hydroxylated β-Ga2O3(010) surface (5.8 terminal OH nm⁻², 5.8 bridging OH nm⁻²), reaction O-H* + MoO2Cl2 → O-MoO2Cl* + HCl (first ligand exchange), surface cell area 1.37 nm² by transition-state theory on HSE06-D3(BJ)//r²SCAN+rVV10 (remark: r2SCAN+rVV10 missed its lab check on barriers; a higher saddle may lie on the way) -> log10 of the rate constant in s⁻¹ from the adsorbed state at 100 °C -0.1, log10 of the rate constant in s⁻¹ from the adsorbed state at 200 °C 2.6, log10 of the rate constant in s⁻¹ from the adsorbed state at 300 °C 4.3, log10 of the rate constant in s⁻¹ from the adsorbed state at 400 °C 5.6
oxygen vacancy (V_O) in low-density amorphous InGaZnO4 (ρ = 5.24 g/cm³), EF − E_CBM = 0, Δμ = 0 with respect to ½O2 by DD-PBE0 (remark: a learned potential made the glass; not checked against measurements) -> spread (σ) between samples of the lowest formation energy plus long-range migration barrier, charge +2 0.29 eV
the reaction CH3CHCH* → CH3CCH* + H* on Si-terminated IrSi(011) (axes b < a < c) by harmonic transition-state theory on r²SCAN+rVV10//rev-vdW-DF2 (remark: the same calculation in rev-vdW-DF2 missed its lab check on barriers) -> decadic logarithm of the forward rate coefficient in s⁻¹ at 200 °C 5.0, decadic logarithm of the forward rate coefficient in s⁻¹ at 300 °C 6.5, decadic logarithm of the forward rate coefficient in s⁻¹ at 400 °C 7.5, lg(k_rev/s⁻¹) at 300 °C, site-normalised, unit coverages 4.6
beta-Si3N4 [P63/m], interstitial Ta, charge 0, spin 1/2, about S6 symmetry, nucleus: Si with 4 N at 1.73 to 1.75 Å, 3.48 Å from the atom with the most spin, mean of 6 alike by DD-PBE0 on HSE06 geometries -> spin density integrated over the atom's Voronoi cell 0.003 electrons
a 5-atom Ti cluster on bare Si(100), with buckled dimers (p(2×2)), lowest form found, unreacted with the surface by r²SCAN+rVV10 (remark: this method missed its lab check; may include a change of the surface itself; an atom lies within the surface; a larger cell may hold a lower, longer shape; rests on an intact structure that is metastable against reacting with the surface; the flat form isn't level) -> reaction energy for cluster(N) → cluster(N−1) + isolated adatom, all adsorbed -0.27 eV
the bcc W(110) / 3.5 F atoms per nm² / bcc W(110) junction, listed from the bottom up, close-packed rows parallel by DFT-r2SCAN (remark: an idealized interface) -> mean Bader charge of the interlayer's F atoms -0.78 e, shortest F-W contact 2.13 Å
monoclinic P21/c Hf0.5Zr0.5O2 (001) film sandwiched between short-circuited Ru(0001) electrodes, 8 cation planes thick, ordered alloy, clamped to the polar phase's lattice, twofold axis a along the polar phase's long axis, hcp Ru strained to fit the film, abrupt single-domain model by TASK on r²SCAN+rVV10 geometries (remark: not checked against measurements; the electrode is strained by up to 5.9%) -> magnitude of E⊥ in the film 0.0 MV/cm
amorphous oxide with a metal composition of In:Ga:Zn = 4:2:3, In atom (bonded to 5 O and 1 H; to 5 O without the defect; 1.92 Å from the defect) at interstitial H (charge -1; as H on metal; nearest metals Zn at 1.6 Å, In at 1.9 Å, In at 2.4 Å, In at 3.1 Å and In at 3.2 Å) by DFT-r2SCAN (remark: not checked against measurements; a learned potential made the glass; usually not the lowest form at this charge; includes a lasting rearrangement of the glass; without the cell's charged background, about 0.2 eV higher per unit of positive charge; with the core hole its sign may differ) -> initial-state In 1s core-level binding energy shift relative to the In average in the defect-free film -0.35 eV, change in the atom's initial-state In 1s binding energy on introducing the defect -0.13 eV